First-principles data

| Crystal | System | Functional | Remark | Result |
|---|---|---|---|---|
| ML WS2 | recoil ejection of S from the surface, sulfur at the very top of the slab, attached through 3 S–W bonds, recoiling perpendicularly outward, 0 K, 1.39 nm² cell | r2SCAN molecular dynamics | not checked against measurements | estimated final outward KE of ejected S following a recoil of 6.618 eV 0.16 eV; estimated final outward KE of ejected S following a recoil of 9.082 eV 2.71 eV |
| bare zinc-blende ZnS(110) | recoil ejection of S from the surface, S recoil perpendicular to and away from the surface, site 0.01 Å below the outermost atom, 3 S–Zn surface bonds, cell area 1.22 nm², 0 K | r2SCAN molecular dynamics | not checked against measurements | estimated final outward KE of ejected S following a recoil of 7.819 eV 0.15 eV; estimated final outward KE of ejected S following a recoil of 9.714 eV 2.40 eV |